compound  symmetry  case  functional  remark  result
hexagonal AgIn  P6/mmm  (10$\bar{1}$0) slab, 13.1 Å slab  r2SCAN+SOC  -  WF 4.11 eV
monoclinic CaLaCuTe$_3$  P2$_1$/m  -  r2SCAN+rVV10  -  ΔH$_f$ -1.37 eV/atom
rhombohedral CdIn$_4$As$_4$Se  R3m  (11$\bar{2}$0) slab, 6.5 Å slab  PET-OMAD-S (machine-learned potential)  -  γ$_{surf}$ 0.52 J/m²
rhombohedral Co$_4$NiCu$_2$  R3m  iridium dopant on a cobalt site (next to 6 Co, 3 Cu and 3 Ni), 25% Ir-doped  DFT-r2SCAN  -  density of states N(E) averaged over approximately E$_F$ ± 0.4 eV 0.814 states/eV per atom; spin polarization near the Fermi level -51.36 %; total magnetic moment per cell 6.719 μB; largest on-site spin moment 1.974 μB
orthorhombic ordered Ga$_{0.5}$Al$_{0.5}$N  Pna2$_1$  (010) slab, 9.4 Å slab  WC  -  theoretical smallest direct gap 2.495 eV
cubic Hf$_3$ZrO  Pm$\bar{3}$m  nitrogen dopant on an oxygen site, 25% N-doped  DFT-r2SCAN  -  density of states N(E) averaged over approximately E$_F$ ± 0.4 eV 0.689 states/eV per atom
NiTeS  -  neutral nickel vacancy in a sheet, 36-atom supercell  DFT-PBEsol  doubtful  WF 4.37 eV
tetragonal TaWGeSi$_3$  P4mm  neutral tungsten-on-tantalum antisite defect, 24-atom host supercell, chemical potentials taken from the elemental phases  TM  doubtful: it includes the strain energy of another functional's geometry  energy of formation 0.37 eV
GdCrO4  -  (110) film, about 10 Å thick, with S for the outermost O  DFT-HSE06  -  theoretical bandgap 0.00 eV
La2Pt2Pd4B  I4/mmm  neutral La vacancy, 36-atom cell  DFT-r2SCAN  -  density of states N(E) averaged over approximately E$_F$ ± 0.4 eV 0.270 states/eV per atom
orthorhombic LaPtPd$_4$  Cmmm  -  DFT-r2SCAN  -  lattice constant a 5.350 Å; b lattice parameter 9.272 Å; lattice parameter c 4.463 Å; density ρ 11.40 g cm⁻³; mean nearest-neighbour distance 2.750 Å; mean interatomic distance between palladium and its 8 nearest neighbouring atoms 2.749 Å
rhombohedral MgTi$_4$S$_8$  R$\bar{3}$m  -  GFN1-xTB (tight binding)  doubtful: it relaxed to a cell whose proportions differ from the given one's by over 8%  density of states N(E) averaged over approximately E$_F$ ± 0.4 eV 1.948 states/eV per atom